{"formula": "monoclinic ordered Ga0.6Al0.4P", "sg": "C2, #5", "xc": "r2SCAN+D3(BJ)", "remark": "doubtful: it includes the strain energy of another functional's geometry", "ΔE_f [eV per atom]": -0.60}